DFT results

Crystal	Symmetry	System	Theory	Calculated minimum direct band gap [eV]
KBaYWO6	F-43m	-	LMBJ	3.825
monoclinic B3PAsSb	Cm	+1.6% [100] uniaxial strain, lateral dimensions fixed	GGA-PBEsol	0.878